Calculated properties

[r2SCAN+D3(BJ)] VMo3Te2S6 in Pm, -0.8% uniaxial strain along [100]: maximum first-shell bond length around sulfur = 2.538 angstrom, mean transverse normal strain = 0.272 %
[DFT (PBEsol)] olivine-type MgAl2S4, +0.75% biaxial strain in the (010) plane: maximum first-shell bond length around sulfur = 2.633 angstrom, (010) out-of-plane strain = -0.516 %
[DFT (PBEsol)] Pb6S3Se2Te in P2/m, -1% uniaxial strain along [100]: maximum first-shell bond length around sulfur = 3.053 angstrom, mean transverse normal strain = 0.331 %
[DFT (PBE)] Cd7SSe2Te4 in Cm, +0.8% biaxial strain in the (001) plane: maximum first-shell bond length around sulfur = 2.656 angstrom, (001) out-of-plane strain = -1.056 %
[PBE+D3(BJ)] Sn2S3Se in Pmc2_1, +1.2% uniaxial strain along [010]: maximum first-shell bond length around sulfur = 2.616 angstrom, mean transverse normal strain = -0.318 %
[DFT (PBE)] Co2SSb2O in Pm, -1.5% biaxial strain in the (010) plane: maximum first-shell bond length around sulfur = 2.467 angstrom, (010) out-of-plane strain = 1.359 %
[DFT (PBEsol)] Sn4S5Se3 in Cm, -1.5% biaxial strain in the (100) plane: maximum first-shell bond length around sulfur = 2.599 angstrom, (100) out-of-plane strain = 1.290 %
[DFT (PBEsol)] CuGaS2 in P3m1, +2% biaxial strain in the (0001) plane, other dimensions held: maximum first-shell bond length around sulfur = 2.429 angstrom